Calculated properties

hybrid DFT (HSE06) run on wurtzite aluminum nitride (space group No. 186), H_i center, charge 0, spin 1/2, about C3v symmetry, nucleus: N with 4 Al at 1.88 to 1.90 Å, 2.33 Å from the atom with the most spin, mean of 3 alike (remark: this charge is never the stable one) finished: isotropic hyperfine parameter A_iso of ¹⁴N = 7.99 MHz, dipolar hyperfine coupling T of ¹⁴N (A∥ = A_iso + 2T) = 2.96 MHz, ¹⁴N quadrupole coupling constant e²qQ/h = -0.03 MHz, Voronoi spin population of the atom = 0.052 electrons, s-orbital spin population in the atom's PAW sphere = 0.003 electrons, p contribution to the site's PAW-sphere spin magnetisation = 0.036 electrons
DD-PBE0 on HSE06 geometries run on β-silicon nitride, Fe_i center, charge 0, spin 1, about S6 symmetry, nucleus: N with 3 Si at 1.74 to 1.75 Å, 2.48 Å from the atom with the most spin, mean of 6 alike finished: isotropic hyperfine parameter A_iso of ¹⁴N = 2.00 MHz, dipolar hyperfine coupling T of ¹⁴N (A∥ = A_iso + 2T) = 0.71 MHz, ¹⁴N quadrupole coupling constant e²qQ/h = -1.74 MHz, Voronoi spin population of the atom = 0.002 electrons
PBEsol on HSE06 geometries run on Si2N2O (space group Cmc21), P on Si's site, charge -2, spin 1/2, about C1 symmetry, nucleus: N with 2 Si at 1.63 Å, 2.68 Å from the atom with the most spin (remark: this charge is never the stable one) finished: isotropic hyperfine parameter A_iso of ¹⁴N = 24.0 MHz, dipolar hyperfine coupling T of ¹⁴N (A∥ = A_iso + 2T) = 3.98 MHz, ¹⁴N quadrupole coupling constant e²qQ/h = 0.91 MHz, Voronoi spin population of the atom = 0.091 electrons
DD-PBE0 on HSE06 geometries run on quartz (silica) (space group No. 154), Al_Si-N_O complex, charge +1, spin 1/2, about C1 symmetry, nucleus: N with 1 O at 1.34 Å, 1 Si at 1.82 Å and 1 Al at 1.92 Å, part of the defect and with the most spin finished: isotropic hyperfine parameter A_iso of ¹⁴N = 44.2 MHz, dipolar hyperfine coupling T of ¹⁴N (A∥ = A_iso + 2T) = 37.1 MHz, Voronoi spin population of the atom = 0.701 electrons
r2SCAN on HSE06 geometries run on wurtzite gallium nitride (space group No. 186), N_i center, charge +1, spin 1, about Cs symmetry, nucleus: N with 1 N at 1.26 Å and 2 Ga at 1.96 Å, part of the defect and with the most spin, mean of 2 alike (remark: in a test radical the isotropic part was over 25% off the all-electron value) finished: isotropic hyperfine parameter A_iso of ¹⁴N = 23.3 MHz, dipolar hyperfine coupling T of ¹⁴N (A∥ = A_iso + 2T) = 12.6 MHz
r2SCAN on HSE06 geometries run on c-boron nitride, H_i center, charge 0, spin 1/2, about C3v symmetry, nucleus: N with 4 B at 1.51 to 1.57 Å, 1.51 Å from the atom with the most spin, mean of 3 alike (remark: in a test radical the isotropic part was over 25% off the all-electron value) finished: isotropic hyperfine parameter A_iso of ¹⁴N = -3.20 MHz, dipolar hyperfine coupling T of ¹⁴N (A∥ = A_iso + 2T) = 1.48 MHz
PBEsol on HSE06 geometries run on diamond (carbon), N_C-H_i complex, charge +1, spin 1/2, about C3v symmetry, nucleus: N with 1 H at 1.07 Å and 3 C at 1.49 Å, part of the defect, 2.27 Å from the atom with the most spin finished: isotropic hyperfine parameter A_iso of ¹⁴N = 45.9 MHz, dipolar hyperfine coupling T of ¹⁴N (A∥ = A_iso + 2T) = 13.7 MHz, ¹⁴N quadrupole coupling constant e²qQ/h = -2.81 MHz, Voronoi spin population of the atom = 0.198 electrons
DD-PBE0 on HSE06 geometries run on diamond cubic silicon, Ge_Si-N_Si complex, charge 0, spin 1/2, about C3v symmetry, nucleus: N with 3 Si at 1.84 Å, part of the defect, 3.09 Å from the atom with the most spin (remark: sensitive to the k-mesh) finished: isotropic hyperfine parameter A_iso of ¹⁴N = 40.1 MHz, dipolar hyperfine coupling T of ¹⁴N (A∥ = A_iso + 2T) = 2.10 MHz, ¹⁴N quadrupole coupling constant e²qQ/h = -2.89 MHz, Voronoi spin population of the atom = 0.073 electrons
PBEsol on HSE06 geometries run on m-hafnium oxide, N_O-Si_Hf complex, charge 0, spin 1/2, on the O site with 4 Hf at a mean 2.20 Å, about C1 symmetry, nucleus: N with 1 Si at 1.77 Å and 3 Hf at 2.38 to 2.78 Å, part of the defect and with the most spin (remark: this charge is never the stable one) finished: isotropic hyperfine parameter A_iso of ¹⁴N = 20.1 MHz, dipolar hyperfine coupling T of ¹⁴N (A∥ = A_iso + 2T) = 30.6 MHz, ¹⁴N quadrupole coupling constant e²qQ/h = 4.09 MHz, Voronoi spin population of the atom = 0.671 electrons